Computed values

Cs<sub>3</sub>FeI<sub>2</sub>Br<sub>3</sub>F in Pc by r²SCAN+U => bulk modulus K 11 GPa
Sc<sub>2</sub>InN<sub>3</sub> in I4/mmm by r²SCAN => volume 12 Å^3/atom
Sc<sub>2</sub>SnO<sub>4</sub> in C2/c by r²SCAN+rVV10 => volume 14 Å^3/atom
Zn<sub>3</sub>Sn<sub>3</sub>P<sub>4</sub> in P-1 by r²SCAN+rVV10 => density 4.79 g cm⁻³, decomposition energy ΔE<sub>d</sub> (compound minus competing phases) 28 meV atom⁻¹, cohesive energy of the solid 3.16 eV atom⁻¹, DOS at the Fermi level 0.02 per eV per atom
TaF in P4<sub>2</sub>/m by r²SCAN => calculated E<sub>gap</sub> 0.0 eV
alpha-NaFeO2-type SrHfN<sub>2</sub> by r²SCAN+rVV10 => volume 14 Å^3/atom
Tc<sub>5</sub>RuSb in P4/mmm by r²SCAN => volume 16 Å^3/atom
Cu<sub>3</sub>VO<sub>3</sub> in P-3 by r²SCAN+U => density 6.45 g cm⁻³, decomposition energy ΔE<sub>d</sub> (compound minus competing phases) 43 meV atom⁻¹, DOS at the Fermi level 0.08 per eV per atom